Relaxed structures from a DFT study of the aqueous cleavage of the Si-Ge bond of Si(OH)F2-GeH3 (a cluster model of SiGe) by HF2⁻; 3 further explicit waters

They can include metastable forms and fragments. Learned potentials proposed many of the starting structures.

The reactants' complex (4 F, 1 Ge, 11 H, 4 O and 1 Si atoms, charge -1, singlet), relaxed in B3LYP-D4 in a continuum of water:
21
pbc="F F F"
O -1.425 0.689 0.79
Si -1.655 -0.618 -0.107
F -0.42 -1.662 0.09
F -1.511 -0.251 -1.682
Ge -3.718 -1.706 0.329
F 3.581 -0.125 1.319
F 2.505 1.742 2.075
O 1.299 1.187 -2.004
O 2.318 -1.071 -0.827
O 0.525 2.31 0.386
H -0.641 1.339 0.656
H -4.869 -0.736 0.017
H -3.83 -2.956 -0.559
H -3.763 -2.111 1.811
H 3.049 0.809 1.705
H 1.693 0.357 -1.629
H 0.456 0.901 -2.388
H 1.499 -1.466 -0.487
H 2.793 -0.746 -0.022
H 0.853 1.993 -0.492
H 1.261 2.121 1.021

The products' complex (4 F, 1 Ge, 11 H, 4 O and 1 Si atoms, charge -1, singlet), relaxed in B3LYP-D4 in a continuum of water:
21
pbc="F F F"
O -1.065 0.634 1.12
Si -1.049 -0.474 2.349
F -1.715 -0.129 3.809
F -2.541 -1.077 1.825
Ge 1.389 -1.736 -1.067
F 0.453 0.078 2.924
F -0.409 -1.978 2.19
O 1.001 2.269 0.439
O 0.39 1.765 -2.202
O -1.827 0.304 -1.458
H -1.623 0.361 -0.49
H 1.631 -1.116 -2.456
H 2.301 -2.966 -0.898
H -0.08 -2.172 -0.952
H 1.032 1.137 -2.567
H 1.865 1.879 0.639
H 0.872 2.119 -0.531
H 1.717 -0.702 0.019
H -0.266 1.209 1.011
H -1.663 -0.624 -1.687
H -0.415 1.217 -2.019

An intermediate (4 F, 1 Ge, 11 H, 4 O and 1 Si atoms, charge -1, singlet), relaxed in B3LYP-D4 in a continuum of water:
21
pbc="F F F"
O -1.108 1.503 0.142
Si -1.734 0.076 0.76
F -1.62 0.718 2.346
F -3.376 0.027 0.899
Ge -0.386 -1.78 1.45
F -1.903 -0.617 -0.844
F -0.344 1.83 -2.591
O 2.373 -0.347 -0.672
O 1.562 1.821 0.794
O 0.329 -0.471 -2.408
H -1.02 1.57 -0.827
H -1.152 -2.681 2.452
H 0.083 -2.704 0.301
H 0.887 -1.312 2.195
H -0.438 -0.787 -1.885
H 2.121 0.412 -0.086
H 2.382 -1.12 -0.087
H 0.588 1.778 0.643
H 1.673 1.712 1.75
H -0.015 0.852 -2.563
H 1.1 -0.483 -1.77

An intermediate (4 F, 1 Ge, 11 H, 4 O and 1 Si atoms, charge -1, singlet), relaxed in B3LYP-D4 in a continuum of water:
21
pbc="F F F"
O -0.261 -1.345 -0.4
Si -0.677 -0.606 1.357
F -1.023 -0.042 2.919
F 1.013 -0.728 1.681
Ge -0.45 1.683 0.506
F -2.336 -0.591 0.876
F -0.866 -2.21 1.851
O -2.587 -1.259 -1.77
O 1.738 -0.233 -1.738
O 3.236 0.265 0.495
H -1.043 -1.349 -1.016
H -0.619 1.858 -1.037
H 0.896 2.415 0.803
H -1.521 2.659 1.089
H 2.363 0.025 -1.014
H -2.639 -0.52 -2.395
H -2.917 -0.898 -0.925
H 0.496 -0.913 -0.903
H 2.466 -0.029 1.028
H 3.323 1.211 0.686
H 1.406 0.607 -2.092

An intermediate (4 F, 1 Ge, 11 H, 4 O and 1 Si atoms, charge -1, singlet), relaxed in B3LYP-D4 in a continuum of water:
21
pbc="F F F"
O -0.931 -0.197 -0.684
Si -1.232 -0.971 -2.161
F -2.127 0.355 -2.643
F -0.228 -0.79 -3.429
Ge 0.75 2.519 2.263
F -2.518 -1.948 -2.352
F -0.316 -2.283 -1.618
O -1.632 2.111 -0.035
O 2.103 -2.514 -0.255
O 0.398 -1.022 1.229
H -1.258 0.784 -0.47
H 0.612 2.849 3.822
H 1.463 1.097 2.522
H 2.135 3.295 2.083
H 1.361 -2.589 -0.886
H -0.948 2.349 0.666
H -1.501 2.759 -0.748
H -0.347 -0.584 0.135
H 0.803 -0.245 1.669
H 1.141 -1.556 0.846
H 2.272 -3.42 0.045

An intermediate (4 F, 1 Ge, 11 H, 4 O and 1 Si atoms, charge -1, singlet), relaxed in B3LYP-D4 in a continuum of water:
21
pbc="F F F"
O 1.426 0.024 0.157
Si 1.78 0.348 1.747
F 1.475 2.007 1.467
F 2.098 -1.275 2.084
Ge -2.327 -1.101 -1.656
F 3.294 0.744 2.22
F 0.611 0.358 2.891
O 1.077 -2.466 -0.783
O -0.831 3.072 0.456
O -0.242 1.284 -1.327
H 0.472 0.804 -0.765
H -3.111 -1.532 -2.971
H -1.608 -2.517 -1.439
H -3.517 -1.383 -0.639
H -1.613 2.861 0.99
H 0.125 -2.48 -1.01
H 1.185 -3.178 -0.133
H -0.063 2.794 1.001
H 1.375 -0.932 -0.116
H -1.003 0.56 -1.471
H -0.604 2.006 -0.705
